DFT results

* ordered In0.5Ga0.5Se, 2D slab: HSE06 electron affinity (EA) 3.77 eV
* baddeleyite-type hafnium oxide (010), 5.2 Å film: r²SCAN electron affinity (EA) 1.61 eV; vs experiment: HfO2 (phase not stated): electron affinity = 2.5 eV
* orthorhombic tungsten dichloride dioxide (Pmc2_1), 2D slab, 2 layers: HSE06@PBE electron affinity (EA) 5.67 eV
* Ta2O5 (Cmmm), (010) surface, 19.7 Å film: PBE electron affinity (EA) 4.63 eV; vs experiment: Ta2O5 (phase not stated): electron affinity = 3.3 eV
* monoclinic ordered Na0.5Li0.5S (010) (C2/m), 11.4 Å film: LDA electron affinity (EA) 3.76 eV
* trigonal CdMgTe3Zn (11-20) (P3m1), 6.8 Å film: PBE electron affinity (EA) 3.60 eV
* BiInTe3 (C2/m), sheet, 2 layers: PBE0 (remark: doubtful: the cells may differ in a second way, such as a distortion that only some of them made, so their differences needn't come from the stated change) electron affinity (EA) 4.82 eV
* β-silicon nitride (0001), 4.4 Å film: WC electron affinity (EA) 4.65 eV; vs experiment: Si3N4 (amorphous): electron affinity = 2.1 eV
* N-phase sodium niobate (11-20), 5.4 Å film: LDA electron affinity (EA) 2.59 eV
* orthorhombic ordered Ge0.5Si0.5O2 (100) (Pmn2_1), 5.5 Å film: PBEsol electron affinity (EA) 4.99 eV
* orthorhombic ordered GaSe0.5S0.5 (110) (Pmn2_1), 10.4 Å film: LDA electron affinity (EA) 4.25 eV
* 4H-zinc sulfide (11-20), 5.8 Å film: PBE electron affinity (EA) 3.57 eV; vs experiment: ZnS (phase not stated): electron affinity = 3.8 eV